When NH4ReCl6 [C2/c] is calculated with r2SCAN+rVV10, the computed E$_g$ (insulating spin channel) is 2.22 eV.